Calculated properties

| crystal | symmetry | functional | result |
|---|---|---|---|
| monoclinic K2Ca(SO4)2·H2O | P2_1/m | r²SCAN | K/μ 2.09; longitudinal acoustic velocity 4.97 km/s; vt 2.68 km/s; mean sound velocity vm 3.00 km/s; Debye temperature (ΘD) 378 K; theoretical minimum κL 1.0 W/mK |
| tetragonal In5Se | P4/mmm | r²SCAN | imaginary dielectric function ε2 (interband only) at 3 eV 9.4; imaginary dielectric function ε2 (interband only) at 5 eV 3.1 |